DFT results

amorphous indium zinc oxide with an atomic In:Zn ratio of 5:1, In atom (bonded to 5 O at 2.05 to 2.20 Å), quenched, defect-free, sample ID 5
functional: HSE06 on r2SCAN geometries
remark: such values missed their lab check, which had only other elements; a learned potential made the glass
quadrupole coupling C_Q of ¹¹⁵In: 353 MHz